Calculated properties

| crystal | case | theory | remark | result |
|---|---|---|---|---|
| Si$_{0.5}$Ge$_{0.5}$ on Ge(001) with a substitutional B impurity (Ge or Si site) at the interface | at a coverage of 1.55 × 10¹⁴ atoms cm⁻² | HSE06 | the alloy is an ordered stand-in | site energy w.r.t. the main interface site (substitutional, bulk-like Ge) -0.03 eV; energy for Ge-site substitution in the third atomic layer of Ge with respect to the main interfacial site 0.00 eV; substitutional impurity energy in the first atomic plane of germanium, referenced to the principal interfacial site 0.00 eV; dopant energy on the Si sublattice deep inside Si$_{0.5}$Ge$_{0.5}$, relative to the primary interface site 0.13 eV |
| Ga- or In-site Zn at the In$_{0.25}$Ga$_{0.75}$As-on-GaAs(001) interface | at a coverage of 1.56 × 10¹⁴ atoms cm⁻² | r2SCAN | - | dopant energy on the Ga sublattice deep inside GaAs, relative to the primary interface site 0.13 eV; E(Ga site, 7th GaAs atomic layer) − E(main interface site) 0.13 eV; energy on the Ga site in the third GaAs atomic layer relative to the main interface site 0.10 eV; energy with respect to the main interfacial site when replacing gallium in the first atomic layer of GaAs 0.08 eV; energy at the Ga site in the second atomic layer of In$_{0.25}$Ga$_{0.75}$As relative to the main interface site 0.00 eV; dopant energy on the Ga sublattice deep inside In$_{0.25}$Ga$_{0.75}$As, relative to the primary interface site -0.03 eV |
| interstitial hydrogen at the interface between SiO$_{2}$ and Si(001), in a structural model that includes a dimer | at a coverage of 1.69 × 10¹⁴ atoms cm⁻² | HSE06 | energies inside the oxide are probably several eV too high; an idealized interface; this method failed its lab check | energy of an interstitial in bulk Si relative to the main interface site 0.84 eV; energy of an interstitial at the interface relative to the main interface site 0.00 eV; relative defect energy of X_O in the interface, referred to the main interface site -0.07 eV; energy difference, bulk interstitial in SiO$_{2}$ minus principal interface site 1.35 eV |
| platinum substitution for cobalt at the CoSi$_{2}$(001)/Si(001) interface with half an atomic plane of Co | at a coverage of 1.69 × 10¹⁴ atoms cm⁻² | HSE06 | the contact is strongly strained; an idealized interface; the same calculation in r2SCAN failed its lab check | energy with respect to the main interfacial site when replacing cobalt in the first atomic layer of CoSi$_{2}$ 0.00 eV; dopant energy on the Co sublattice deep inside CoSi$_{2}$, relative to the primary interface site 0.15 eV |
| Si(001)/MoSi$_{2}$(110) heterointerface with S atoms occupying Si sites | at a coverage of 1.12 × 10¹⁴ atoms cm⁻² | r2SCAN | a lone dopant may differ; an idealized interface; this method failed its lab check | site energy w.r.t. the main interface site (substitutional, bulk-like Si) 1.98 eV; energy at the substitutional site in the seventh Si atomic layer relative to the main interface site 2.13 eV; energy for Si-site substitution in the third atomic layer of Si with respect to the main interfacial site 0.00 eV; substitutional impurity energy in the first atomic plane of silicon, referenced to the principal interfacial site 0.44 eV; energy with respect to the main interfacial site when replacing silicon in the first atomic layer of MoSi$_{2}$ 0.25 eV; dopant energy on the Si sublattice deep inside MoSi$_{2}$, relative to the primary interface site 2.51 eV |
| Bi in place of Ge or Si at the interface of NiSi0.5Ge0.5(10-1) on Si0.5Ge0.5(111) | 1.88×10¹⁴ per cm² | HSE06 | an idealized interface; the same calculation in r2SCAN failed its lab check | dopant energy on the Ge sublattice deep inside Si$_{0.5}$Ge$_{0.5}$, relative to the primary interface site 1.14 eV; energy on the Ge site in the third Si$_{0.5}$Ge$_{0.5}$ atomic layer relative to the main interface site 0.76 eV; energy with respect to the main interfacial site when replacing silicon in the first atomic layer of NiSi$_{0.5}$Ge$_{0.5}$ 0.01 eV; energy with respect to the main interfacial site when replacing germanium in the first atomic layer of NiSi$_{0.5}$Ge$_{0.5}$ 0.00 eV; dopant energy on the Ge sublattice deep inside NiSi$_{0.5}$Ge$_{0.5}$, relative to the primary interface site 0.93 eV |
| Pt substituting for Ti at the TiN(001)/InP(001) interface | at a coverage of 1.43 × 10¹⁴ atoms cm⁻² | r2SCAN | the contact is strongly strained; an idealized interface; this method failed its lab check on Si and Ge | relative defect energy of X_Ti in the interface, referred to the main interface site 0.00 eV; energy with respect to the main interfacial site when replacing titanium in the first atomic layer of TiN 2.14 eV; dopant energy on the Ti sublattice deep inside TiN, relative to the primary interface site 4.22 eV |
| Si(111)/NiSi(101) heterointerface with As atoms occupying Si sites | at a coverage of 1.95 × 10¹⁴ atoms cm⁻² | r2SCAN | a lone dopant may differ; an idealized interface; this method failed its lab check | site energy w.r.t. the main interface site (substitutional, bulk-like Si) 0.99 eV; relative energy ΔE (Si site, Si atomic layer 6, main interface site = 0) 0.94 eV; energy for Si-site substitution in the third atomic layer of Si with respect to the main interfacial site 0.80 eV; substitutional impurity energy in the first atomic plane of silicon, referenced to the principal interfacial site 0.59 eV; energy with respect to the main interfacial site when replacing silicon in the first atomic layer of NiSi 0.00 eV; dopant energy on the Si sublattice deep inside NiSi, relative to the primary interface site 1.16 eV |
| substitutional Pd on the Ni site at the NiSi$_{2}$(111)/Si(111) interface, type B orientation | at a coverage of 1.95 × 10¹⁴ atoms cm⁻² | HSE06 | another sort of site lies lower; an idealized interface; the same calculation in r2SCAN failed its lab check | energy at the Ni site in the second atomic layer of NiSi$_{2}$ relative to the main interface site 0.00 eV; dopant energy on the Ni sublattice deep inside NiSi$_{2}$, relative to the primary interface site 0.24 eV |
| Cl as an interstitial at the interface of C54-TiSi2(111) on Si(001) | 1.12×10¹⁴ per cm² | HSE06 | another sort of site lies lower; a lone dopant may differ; an idealized interface; the same calculation in r2SCAN failed its lab check | energy of an interstitial in bulk Si relative to the main interface site 2.84 eV; energy of an interstitial at the interface relative to the main interface site 0.00 eV; layer-resolved impurity site energy, silicon site, atomic layer 2 of TiSi$_{2}$ (C54 phase), vs. main interface site -0.16 eV; interstitial impurity energy in bulk C54-TiSi$_{2}$ relative to the main interface site 5.17 eV |
| Ga segregated on the Si site at the C49-TiSi$_{2}$(010)/Si(001) contact interface | at a coverage of 1.69 × 10¹⁴ atoms cm⁻² | r2SCAN | a nearly equal site gives another shift; the contact is strongly strained; an idealized interface; this method failed its lab check | site energy w.r.t. the main interface site (substitutional, bulk-like Si) 0.94 eV; relative energy ΔE (Si site, Si atomic layer 6, main interface site = 0) 0.85 eV; energy for Si-site substitution in the third atomic layer of Si with respect to the main interfacial site 0.49 eV; substitutional impurity energy in the first atomic plane of silicon, referenced to the principal interfacial site 0.00 eV; substitutional site energy on the Si site in the first atomic layer of C49-TiSi$_{2}$, relative to the main interface site 0.04 eV; substitutional impurity energy on the Si site in bulk C49-TiSi$_{2}$, relative to the main interface site 0.36 eV |
| Ni in place of Co at the interface of CoSi2(111) on Si(111), type B | 1.95×10¹⁴ per cm² | HSE06 | the contact is strongly strained; an idealized interface; the same calculation in r2SCAN failed its lab check | energy at the Co site in the second atomic layer of CoSi$_{2}$ relative to the main interface site 0.00 eV; dopant energy on the Co sublattice deep inside CoSi$_{2}$, relative to the primary interface site -0.62 eV |